Simulation summary

compound; space group; case; method; remark; result
aqueous conversion of [Ba(HO2)(H2O)8]⁺ (capped square antiprismatic, singlet, ligand bound by 1 OH, protonated at coordinated O) to [Ba(H2O2)(OH)(H2O)7]⁺ (capped square antiprismatic, singlet, ligand bound by 1 OH, protonated at O and coordinated O); -; "balanced by liquid water; ligand, in any protonation state: peroxide"; r2SCAN-D4/SMD//B3LYP-D4 with no outer waters; not checked against measurements; standard Gibbs energy change at 25 °C 1.1 kJ/mol
gas-phase ion-pair formation e⁻ + P(NEtMe)2(OH) → P(NEtMe)2⁺ + OH⁻ + e⁻; -; -; ωB97M-V//ωB97X-D3(BJ); not checked against measurements; thermochemical threshold energy at 0 K 7.77 eV
cubic Y2O3; Ia-3; vacancy of O next to a vacancy of Y, charge -3, on the Y site with 6 O at 2.28 Å, atom: Y with 5 O at 2.21 to 2.42 Å, 2.3 Å from the defect; DFT-r2SCAN; the vacancy's electrons may be shared out unevenly; "Bader charge of Y (ground state) 1.62 e; change in the Bader charge of Y (from the perfect crystal) -0.58 e"
monoclinic HfO2; #14; scandium substituting for hafnium next to sulfur substituting for oxygen, charge 0, spin 1/2, on the O site with 3 Hf at a mean 2.08 Å, about C1 symmetry, nucleus: O with 3 Hf at 2.08 to 2.15 Å, 2.99 Å from the atom with the most spin; DD-PBE0 on HSE06 geometries; this charge is never the stable one; "isotropic ¹⁷O hyperfine coupling a -7.20 MHz; axial ¹⁷O hyperfine coupling b (A∥ = a + 2b) -4.22 MHz; quadrupole coupling eQVzz/h of ¹⁷O 1.80 MHz; net spin on the atom (in its Voronoi cell) 0.029 electrons"
bare Cu(111); -; "O atom (bonded to 3 Cu of the surface; one of 2 alike) of the adsorbed product of the step O2 → O* + O* (O2 dissociates at its O-O bond), coverage 1.14 per nm²"; RPBE ΔSCF on r2SCAN+rVV10 geometries; "not checked against measurements; the product may have lower forms"; core-level O 1s binding-energy shift (relative to O bonded to 2 H in gaseous H2O, after adding the adsorbate-free surface's work function) -6.17 eV
SiH4* + Cl* → SiH3* + HCl* reaction on Ni/Si-terminated NiSi(111) predosed to 6.9 Cl per nm²; -; 1.16 nm² of surface per periodic cell; harmonic transition-state theory on r2SCAN+rVV10//rev-vdW-DF2; "the same calculation in rev-vdW-DF2 missed its lab check on clean surfaces' barriers; the surface itself rearranges; DFT didn't follow the whole path"; log10 of the backward rate constant in s⁻¹ (300 °C, per site at unit coverages) 1.2
exchange reaction ZrF4(g) + TiCl4(g) → ZrClF3(g) + TiCl3F(g); -; -; PBE0-D3(BJ)//ωB97X-D3(BJ); not checked against measurements; reaction enthalpy at 298 K -1.0 kJ/mol
amorphous oxide of In and Ga in the atomic ratio 3:1; -; "O atom (neighbours Ga at 1.98 Å (which has 4 O), In at 2.15 Å (5 O), In at 2.22 Å (5 O), In at 2.27 Å (5 O); 2.7 Å from the defect) at an O vacancy (charge 0; the missing O was bonded to 4 In; nearest metals In at 1.5 Å, In at 2.2 Å, In at 2.2 Å, In at 2.5 Å and In at 3.7 Å), 1 eV line broadening, absolute energy scale set by the measured peak of ZnO"; LAK with a full core hole on r2SCAN geometries; "not checked against measurements; a learned potential made the glass"; "peak cross-section of the O K-edge absorption (1st of 2 peaks) 0.80 Mb; peak cross-section of the O K-edge absorption (2nd of 2 peaks) 0.88 Mb"
OH-terminated α-cristobalite SiO2(101) bearing 4.9 single Si–OH groups per square nanometer; -; "C atom (in C9H23HfN3; bonded to 3 H and N; C-N 1.45 Å; one of 2 alike) of the adsorbed product of the step O-Hf(NEtMe)3* + H → O-Hf(NEtMe)2(NMeCHMe)* + H2 (earlier: Hf(NEtMe)4 binds at O-H and loses NEtMe as HNEtMe), adsorbate coverage of 0.61 per nm²"; PBEsol ΔSCF on r2SCAN+rVV10 geometries; "not checked against measurements; the product may have lower forms"; core-level C 1s binding-energy shift (relative to C bonded to 3 H and N in gaseous Hf(NEtMe)4, a mean over 4 such atoms) -0.19 eV
palladium silicide PdSi; #62; MnP-type cell with c > a > b, [010] shear loading on (001), otherwise stress-free; DFT-r2SCAN; "the structure may change to another form before the highest stress; past the first instability in r2SCAN"; "stiffness of the softest long-wavelength acoustic wave (at 17.5% shear strain) 6.1 GPa; stiffness of the softest long-wavelength acoustic wave (at 21% shear strain) 18.0 GPa; stiffness of the softest long-wavelength acoustic wave (at 24.5% shear strain) 13.2 GPa"
InGaZnO4 quenched into the amorphous state at 3 K ps⁻¹; -; "O atom (bonded to 3 In and 1 Ga; to 2 In and 1 Ga without the defect; 2.58 Å from the defect) at an O vacancy with one H 4.4 Å away (charge +1; as H on metal; the missing O was bonded to 2 Ga and 1 Zn; the metals nearest to the vacant site are Ga at 1.8 Å, Ga at 2.0 Å, Zn at 2.7 Å, Zn at 2.9 Å and Zn at 3.2 Å)"; DFT-r2SCAN; "not checked against measurements; a learned potential made the glass; without the cell's charged background, about 0.2 eV higher per unit of positive charge; with the core hole its sign may differ"; "initial-state O 1s binding-energy shift (relative to its element's mean in the defect-free film) 0.18 eV; initial-state O 1s binding-energy shift (relative to the same atom without the defect) 0.13 eV"
(100)-oriented MgO with a clean surface; -; ligand transfer O* + PF5 → O-PF4* + F*, which hands F to a top Mg atom (originally bonded to 5 O), simulation cell with a 1.41 nm² cross-section parallel to the surface; HSE06-D3(BJ)//r2SCAN+rVV10; "not checked against measurements; includes a rearrangement of the surface"; reaction energy (from the separated reactants to the product) -0.66 eV